Computed values

ordered NbTe0.5Se2.5 in Pm, #6 | SevenNet-0 (machine-learned potential) (remark: doubtful: it includes the strain energy of another functional's geometry) | NbTe3–NbSe3 mixing energy (P21/m endmembers as reference) 0.552 meV per atom